Simulation summary

* TaVNbRu (P4mm, #99), using the TaVMoRu cell parameters: hybrid DFT (HSE06) (remark: without LO-TO splitting) highest optical phonon frequency at Γ 315 1/cm
* In7Sn2 (P-31m, #162), (11-20) biaxial strain, ε = -0.8%: DFT (PBEsol) (remark: without LO-TO splitting) highest optical phonon frequency at Γ 109 1/cm
* HfZrMoN3 (P63mc, #186): PET-OMat-S (machine-learned potential) (remark: without LO-TO splitting) highest optical phonon frequency at Γ 612 1/cm
* RuPt2RhAl2 (P-4m2, #115): hybrid DFT (HSE06) (remark: without LO-TO splitting) highest optical phonon frequency at Γ 410 1/cm